| crystal | space group | case | functional | thermopower S with 1e+18 carriers/cm³ at 600 K [uV/K] | thermopower S with 1e+19 carriers/cm³ at 600 K [uV/K] | thermopower S with 1e+20 carriers/cm³ at 600 K [uV/K] | thermopower S with 1e+21 carriers/cm³ at 600 K [uV/K] |
|---|---|---|---|---|---|---|---|
| Ba2La2O5 | Pnma | electrons | r²SCAN with spin–orbit coupling | -514 | -318 | -138 | -31 |
| CsNdTa2O7 | P4/mmm | electrons | r²SCAN with spin–orbit coupling | -540 | -342 | -154 | -40 |